According to HSE, a vacancy of C in 4H-SiC (space group P63mc) (4H polytype, charge -1, spin 1/2, on the quasi-cubic site of C, about Cs symmetry) has a spin population summed over all C atoms of 0.29 electrons and a spin population summed over all Si atoms of 0.71 electrons.